Within DFT-LDA, Ge substituting for Si (site 2 of 4) in WSi4C5 [P3m1] (1 in 16) is found to have an average DOS within approximately ±0.4 eV of the Fermi level of 0.203 states/eV per atom.

Ru_Fe in intermetallic Fe2PtNi [I4/mmm] (1 in 16) was studied in N12, where its average DOS within approximately ±0.4 eV of the Fermi level equals 0.882 states/eV per atom, its spin polarisation of the electronic states near the Fermi level equals -24.12 % and its maximum spin magnetic moment on a single atom equals 2.731 μB.